Computed values

Compound & Space group & Method & Result \\
\hline
C3H6ClN3 & P21/c, no. 14 & r²SCAN+rVV10 & E(VB) − E(VB−1) 0.00 eV \\
AgNi3Si6 & R-3m, no. 166 & r2SCAN & free-carrier plasma energy without interband screening 5.11 eV; minimum unscreened ħω_p over polarizations 2.55 eV; energy of the lowest plasmon mode 18.89 eV; solar absorptance of an opaque sample 45 %; luminous transmittance T_lum for a 10 nm thin film 23 %; hyperbolic bandwidth 0.00 eV \\
Zr2PuPaN4 & P2/m, no. 10 & r2SCAN & calculated band-gap energy 0.00 eV \\
InZr2Sc & P4/mmm, no. 123 & r2SCAN & ρλ along the worst axis 22.8 ×10⁻¹⁶ Ω m² \\
Sc3PdCu2In3 & P-62m & r2SCAN & zz component of the Sc electric-field-gradient tensor in its principal axis system -0.30 ×10²¹ V/m²; electric field gradient asymmetry η at the scandium nucleus 0.72; Sc quadrupolar coupling constant CQ (absolute value) 1.57 MHz; highest-frequency Sc NQR line 0.318 MHz; zz component of the Pd electric-field-gradient tensor in its principal axis system 6.33 ×10²¹ V/m²; electric field gradient asymmetry η at the palladium nucleus 0.00 \\
Zn2Au3Ag2 & Immm, no. 71 & r2SCAN & optical dielectric constant (real part, 633 nm) -15; imaginary part of the dielectric function at 633 nm 11 \\
ZnMn2F6 & Pnnm & r²SCAN+U & electron m* (∥ b) 0.51 m_0; c-axis electron effective mass 0.52 m_0; me* along a 0.57 m_0 \\
Ti5NaSe8 & C2/m, no. 12 & HSE06 & magnitude of the largest Ti magnetic moment within atomic spheres 0.83 Bohr magnetons \\